Simulation summary

When a (001) thin film of Rh (thickness of about 12 Å, with substitution of the outermost Rh by Co) is calculated with PBE, the work function Φ is 4.39 eV.

When the (001) face of modified-fluorite O2Ru (9.6 Å thick layer) is calculated with PBEsol, the work function Φ is 5.09 eV. In the lab, O2Ru (P42/mnm) shows a work function of 5 eV.

When the (100) face of PdSi2Ti (Pmn21) (3.9 Å thick layer) is calculated with PBE, the work function Φ is 4.55 eV.

When the (110) face of Fe3Sn (Fm-3m) (4.2 Å thick layer) is calculated with r2SCAN, the work function Φ is 4.55 eV.

When the (100) surface of TiNiSi2 (Pmn21) (5.7 Å film) is calculated with LDA, the work function Φ is 4.61 eV.

We ran PBE+D3(BJ) on the (001) face of ordered Sn0.25Ge0.75 (C2/m) (film thickness: 21.5 Å, termination: H) and found that its work function Φ is 4.07 eV.

When the (100) face of CoNi2Si6 (Immm) (5.7 Å thick layer) is calculated with r²SCAN+rVV10, the work function Φ is 5.05 eV.

We ran PBEsol on the (100) surface of AgIn (C2/m) (14.3 Å film) (remark: doubtful: the cells may differ in a second way, such as a distortion that only some of them made, so their differences needn't come from the stated change) and found that its work function Φ is 4.19 eV.

When the (110) face of half-Heusler MnPtSb (8.8 Å thick layer) is calculated with PBE, the work function Φ is 4.50 eV.

When the (110) face of B2 AuLu (14.8 Å thick layer) is calculated with PBEsol, the work function Φ is 3.62 eV.

We ran PBEsol on the (11-20) face of CNZr2 (R-3m) (9.8 Å thick layer) and found that its work function Φ is 3.15 eV.

When a (001) thin film of Si2W (thickness of about 12 Å, with substitution of the outermost Si by Ge) is calculated with PBE, the work function Φ is 4.48 eV.

We ran PBEsol on the (001) face of theta-CuGa2 (11.5 Å thick layer) and found that its work function Φ is 4.80 eV.

We ran PBEsol on the (100) face of CoGePtSi (P21) (4.8 Å thick layer) and found that its work function Φ is 4.87 eV.

When an isolated sheet of MoReS2Te2 (Cm) (1-layer-thick film) is calculated with PBE (remark: doubtful), the work function Φ is 3.96 eV.

When the (010) face of ordered AlAs0.5Sb0.5 (Cm) (13.2 Å thick layer) is calculated with PBEsol, the work function Φ is 4.23 eV.